Calculated properties

Compound, Space group, System, Method, Remark, Result
PtAl2 (platinum dialuminide), Fm-3m, "unsupported (100) film with a thickness of 0.79 nm, made, atomic layers: 5, termination: Al on both faces", PBEsol on rescaled r2SCAN geometries, not checked against measurements, "energy per atom relative to the bulk crystal at 0 K (excess atoms referenced to Al metal) 0.387 eV per atom; excess energy normalised by nominal surface area (T = 0 K, extra atoms referred to aluminum metal) 1.43 J m-2"
hydroxylated m-HfO2(-111) with 2.3 terminal and 2.3 bridging OH groups per nm², -, "band of the Hf-O stretch of OH bonded to Hf (one mode per cell) at the reacting site before the step O-H* + SiH3(NSi2H6) → O-SiH3* + disilazane, simulation cell of 1.3 nm²", r2SCAN+rVV10, "such values missed their lab check in r2SCAN+rVV10; less sure, as it couples to atoms that were held", wave number (harmonic) 540 1/cm